First-principles data

At the ωB97M-V//r2SCAN+rVV10 with a CCSD(T) cluster correction level, the etch step (*O)2SiF2 + ClF3(g) → (*O)SiF3 + *OClF2 (ClF3 breaking the Si-O back bond) on α-quartz SiO2(0001) with 9.7 F per nm² (1.44 nm² surface cell) (remark: not checked against measurements) shows an adsorption energy of the reactant in the initial state, negative when bound of -0.27 eV.
According to RPBE//r2SCAN+rVV10, the etch step (*Si)2(*SiH)SnF + HF(g) → (*Si)(*SiH)SnF2 + *SiH (HF breaking the Sn-Si back bond; Sn in place of the reacting Si atom) on silicon (100) surface in the 2×1 reconstruction with one hydrogen atom at each end of every dimer (1.18 nm² surface cell) (remark: not checked against measurements) has an energy of adsorption before reaction (negative = favourable) of -0.26 eV and a relative energy of the product (separated reactants = 0) of 0.28 eV.
According to RPBE//r2SCAN+rVV10, the reaction SiH2Cl2(g) → SiH2Cl* + Cl* (dissociative adsorption) at the two atoms of one dimer (bare Si and bare Si) on otherwise H-covered Si(001)-2×1, with one As atom in the nearest like top site that isn't bonded to the site (no H on As, 2.36 nm² cell) (remark: not checked against measurements) has a ΔE_ads before reaction (negative if bound) of 0.10 eV and a product energy referenced to the separated reactants of -1.68 eV.
At the RPBE//r2SCAN+rVV10 level, the reaction N-H* + Hf(NMe2)4 → N-Hf(NMe2)3* + HNMe2 (first ligand exchange) on aminated monoclinic HfO2(001), with 3.8 bridging NH2 and 3.8 bridging OH per nm² (1.06 nm² surface cell) (remark: not checked against measurements) shows a ΔE_ads before reaction (negative if bound) of 2.11 eV, an overall reaction energy, from separated reactants to separated products of 0.63 eV, a reaction energy for the lowest-energy site found, between separated reactants and separated products of 1.12 eV, a pre-desorption reaction energy, from separated reactants to adsorbed products of 1.89 eV and a desorption energy of the gaseous product of -1.27 eV.
According to HSE06-D3(BJ)//r2SCAN+rVV10, the reaction O-H* + B2H6 → O-B2H5* + H2 (first ligand exchange) on hydroxyl-covered α-Al2O3(0001) surface bearing 15.3 bridging OH groups nm⁻² (1.37 nm² surface cell) (remark: not checked against measurements) has a ΔE_ads before reaction (negative if bound) of -0.44 eV and a reaction energy for the lowest-energy site found, between separated reactants and separated products of -0.90 eV.
At the rev-vdW-DF2//r2SCAN+rVV10 level, the etch step CH3F(g) → CH3 (on 1 O) + F (on 1 Ti) (CH3F breaking its C-F bond) on bare (110) surface of rutile TiO2 (1.15 nm² surface cell) (remark: not checked against measurements; sensitive to the slab's thickness) shows an adsorption energy of the reactant in the initial state, negative when bound of -0.62 eV and an energy of reaction, separated reactants to product of -1.64 eV.
At the RPBE//r2SCAN+rVV10 level, the etch step NF3(g) → F (on 3 Cu) + NF2 (on 1 Cu) (NF3 breaking its N-F bond) on Cu (111) surface, no adsorbates (0.88 nm² surface cell) (remark: not checked against measurements) shows an adsorption energy of the reactant in the initial state, negative when bound of 0.28 eV and an energy of reaction, separated reactants to product of -0.71 eV.
At the RPBE//r2SCAN+rVV10 level, the reaction GeH2(g) + Cl* → GeH2Cl* (insertion in a surface bond) at a surface Ge atom on Ge(001)-2x1:Cl (2.56 nm² surface cell) (remark: not checked against measurements) shows a ΔE_ads before reaction (negative if bound) of -0.50 eV and a product energy referenced to the separated reactants of -1.60 eV.
According to HSE06-D3(BJ)//r2SCAN+rVV10 with a CCSD(T) cluster correction, the reaction N-H* + SiHCl3 → N-SiCl3* + H2 (first ligand exchange) on β-Si3N4(0001) functionalized with 6.0 NH2 and 6.0 NH per square nanometer (1.50 nm² supercell) (remark: not checked against measurements) has a pre-reaction adsorption energy (negative = energetically favorable) of -0.69 eV, an energy of the separated products relative to the separated reactants of -1.19 eV, a pre-desorption reaction energy E_rxn (vs. separated reactants) of -1.27 eV and a desorption energy of the gas-phase product of 0.07 eV.
At the rev-vdW-DF2//r2SCAN+rVV10 level, the reaction SnCl4(g) + H* → SnCl3* + HCl(g) (exchange with a surface group; the two bonds swap partners) at a surface Ge atom next to Ge on Si(001)-2x1:H (2.36 nm² surface cell) (remark: not checked against measurements) shows a ΔE_ads before reaction (negative if bound) of -0.35 eV.
At the HSE06-D3(BJ)//r2SCAN+rVV10 level, the reaction N-GaMe2* + H → N-GaMe* + CH4 (ligand's removal by a hydrogen atom; following N-H* + GaMe3 → N-GaMe2* + CH4; the grafted Ga is bonded to one N and one NH2 of the surface) on GaN(10-10), with one NH2 on each top Ga and one H on each top N (0.99 nm² cell) (remark: not checked against measurements; that state lies past the path's highest saddle) shows a ΔE_ads before reaction (negative if bound) of -0.02 eV.
According to r2SCAN+rVV10, the reaction SiMe3(NMe2) → SiMe3* + NMe2* (dissociative adsorption) on AlN(10-10) surface, no adsorbates or surface termination groups (0.93 nm² surface cell) (remark: not checked against measurements) has a ΔE_ads before reaction (negative if bound) of -1.91 eV and a product energy referenced to the separated reactants of -2.65 eV.